hybrid DFT (HSE06) predicts that a Sr atom occupying a Ga lattice site in gallium mononitride (charge 0, spin 1/2, about Cs symmetry, nucleus: N with 3 Ga at 1.96 to 1.98 Å and 1 Sr at 2.32 Å, with the most spin) has a p contribution to the site's PAW-sphere spin magnetisation of 0.522 electrons.
hybrid DFT (HSE06) predicts that Ag on Al's site in wurtzite AlN [P63mc] (charge -1, spin 1/2, about C3v symmetry, nucleus: N with 4 Al at 1.91 Å, 5.19 Å from the atom with the most spin) has a p contribution to the site's PAW-sphere spin magnetisation of 0.018 electrons.
hybrid DFT (HSE06) predicts that an Al atom occupying an Y lattice site in C-type yttrium sesquioxide (charge +1, spin 1/2, on the Y site with 6 O at a mean 2.28 Å, about C1 symmetry, nucleus: O with 4 Y at 2.23 to 2.36 Å, 2.76 Å from the atom with the most spin) has a p contribution to the site's PAW-sphere spin magnetisation of 0.059 electrons.
hybrid DFT (HSE06) gives the Be-Cl pair (Be_Ga–Cl_O) in beta-gallium sesquioxide (charge +1, spin 1/2, on the Ga site with 4 O at a mean 1.84 Å and the O site with 3 Ga at a mean 1.91 Å, about C1 symmetry, nucleus: O with 1 Be at 1.68 Å and 2 Ga at 1.94 to 2.10 Å, with the most spin) a p contribution to the site's PAW-sphere spin magnetisation of 0.537 electrons.
hybrid DFT (HSE06) gives the As-Zr pair (As_Si–Zr_Si) in low quartz (silicon(IV) oxide) (charge 0, spin 1/2, about C1 symmetry, nucleus: O with 1 Si at 1.63 Å and 1 As at 1.75 Å, 1.75 Å from the atom with the most spin) (remark: this charge is never the stable one) a p contribution to the site's PAW-sphere spin magnetisation of 0.043 electrons.
hybrid DFT (HSE06) gives a Co atom occupying a Ti lattice site in antiferrodistortive strontium titanium trioxide (charge -1, spin 2, about C1 symmetry, nucleus: O with 1 Ti at 1.87 Å, 1 Co at 2.02 Å and 2 Sr at 2.66 to 2.67 Å, 2.02 Å from the atom with the most spin) (remark: the ground state is unsure; some of the distortion may be the host's own) a p contribution to the site's PAW-sphere spin magnetisation of 0.088 electrons.
hybrid DFT (HSE06) gives a Cu atom occupying a Hf lattice site in zircon-type hafnium(IV) silicate (charge 0, spin 3/2, about Cs symmetry, nucleus: O with 1 Si at 1.63 Å, 1 Cu at 1.99 Å and 1 Hf at 2.14 Å, 1.99 Å from the atom with the most spin, mean of 2 alike) (remark: a lower, rearranged state exists; the ground state is unsure) a p contribution to the site's PAW-sphere spin magnetisation of 0.209 electrons.
hybrid DFT (HSE06) gives Al on Zr's site next to C on O's site in HfZrO4 [Pc] (polar orthorhombic phase, Hf and Zr in alternate (001) planes, charge 0, spin 1/2, on the O site with 1 Hf and 2 Zr at a mean 2.11 Å, about C1 symmetry, nucleus: O with 2 Hf at 2.03 to 2.14 Å and 1 Zr at 2.09 Å, 2.73 Å from the atom with the most spin) a p contribution to the site's PAW-sphere spin magnetisation of 0.019 electrons.